{"compound": "IrNb", "space_group": "Pmma", "system": "(001) slab, 14.5 Å film", "method": "PET-OMAD-S (machine-learned potential)", "γ_surf [J/m²]": 2.45}
{"compound": "HgGeSe", "space_group": "P2_1/m", "system": "(010) slab, 9.9 Å film", "method": "HISS+SOC", "electron affinity (EA) [eV]": 4.35}
{"compound": "NiRu4", "space_group": "Immm", "system": "(001) slab, 19.6 Å film", "method": "PBEsol", "computed electronic band gap [eV]": 0.00}
{"compound": "TiCrAlC", "space_group": "P-6m2", "system": "neutral Al-on-Cr antisite, 32-atom cell", "method": "HISS", "average DOS within approximately ±0.4 eV of the Fermi level [states/eV per atom]": 0.198, "spin polarization near the Fermi level [%]": -13.75, "net magnetic moment of the simulation cell (spin only) [μB]": 13.36, "largest on-site spin moment [μB]": 2.475}
{"compound": "CuTbGe", "space_group": "P6_3mc", "method": "PBEsol", "total magnetic moment per atom [μB/atom]": 1.99}
{"compound": "Ga3In5P4As4", "space_group": "Cm", "system": "neutral Ga-on-In antisite defect (site 2 of 5), 32-atom cell, from the pure elements", "method": "SevenNet-0 (machine-learned potential)", "energy of formation [eV]": -0.26}
{"compound": "LiRbBr2", "space_group": "Immm", "system": "(001) slab, 7.7 Å film", "method": "HSE12s", "electron affinity (EA) [eV]": 2.05}
{"compound": "SiN2", "space_group": "Pa-3", "system": "Sn substituting for Si, 1 in 16", "method": "HSE06", "lattice parameter along the a axis [Å]": 4.464, "average bond length at the dopant site (6 nearest neighbors) [Å]": 2.064, "relative change in volume per atom [%]": 2.921}